CuPt-type AgPt(0001) surface / r²SCAN / surface energy γ: 1.29 J m⁻²
Ta3Hg2Se6(0001) surface (P3m1) / r²SCAN+rVV10 / surface energy γ: 0.20 J m⁻²
Co2CaSiO6(010) surface (C2/m), no spin / r²SCAN+rVV10 / surface energy γ: 2.01 J m⁻²
GaBa3LiP2H2S(012) surface (Pmm2) / r²SCAN (remark: may be polar) / surface energy γ: 0.59 J m⁻²
Bi6Mg5CaBa3(010) surface (Cm) / r²SCAN / surface energy γ: 0.53 J m⁻²
SiS2 (I4122), (101) surface / r²SCAN / surface energy γ: 0.19 J m⁻²
Zr2HfO3(10-11) surface (P-62m) / r²SCAN / surface energy γ: 1.67 J m⁻²
Tc2Cr3C4(01-18) surface (R3m), no spin / r²SCAN / surface energy γ: 3.40 J m⁻²
Ni2TcNb5B6(201) surface (Cm), no spin / r²SCAN / surface energy γ: 3.23 J m⁻²
ordered Ag3Sn1.5Ge1.5Si2P6(121) surface (Cm) / r²SCAN+rVV10 (remark: may be polar) / surface energy γ: 1.05 J m⁻²
RuFe2Te3Se3(001) surface (P212121), no spin / r²SCAN+rVV10 / surface energy γ: 1.05 J m⁻²
AlOs3Sc2(10-11) surface (P63/mmc) / r²SCAN / surface energy γ: 2.23 J m⁻²
Ca8Pd7Ag (Pm-3m), (110) surface / GGA-PBEsol / surface energy γ: 0.77 J m⁻²
tantalum monoboride(001) surface (I41/amd) / r²SCAN / surface energy γ: 3.29 J m⁻²
PbLiAt3(10-10) surface (P3m1) / r²SCAN+rVV10 (remark: perhaps lowered by a distortion) / surface energy γ: 0.25 J m⁻²
Ti5Ge2N8 (Cmmm), (210) surface / r²SCAN / surface energy γ: 1.40 J m⁻²
L10 IrMn(100) surface (P4/mmm) / r²SCAN / surface energy γ: 2.67 J m⁻²
Li2Ca2Cu3Zn12 (R-3m), (0001) surface / r²SCAN / surface energy γ: 1.10 J m⁻²
Be3ZnSe4(210) surface (P-43m) / r²SCAN+rVV10 / surface energy γ: 0.84 J m⁻²
CaPb5 (P4/mmm), (100) surface / r²SCAN / surface energy γ: 0.43 J m⁻²
GaMgLi2(01-18) surface (R-3m) / r²SCAN / surface energy γ: 0.72 J m⁻²
Ce3La9N13(31-42) surface (R3) / r²SCAN (remark: may be polar) / surface energy γ: 0.71 J m⁻²
Ti2Ta2O9 (P2/m), (110) surface / r²SCAN / surface energy γ: 0.71 J m⁻²
Be3Co4Si(310) surface (Im-3m), no spin / r²SCAN / surface energy γ: 3.24 J m⁻²